Calculated properties

PBEsol gives a 2D slab of HgGeI4 a ΔEf of -0.51 eV atom⁻¹.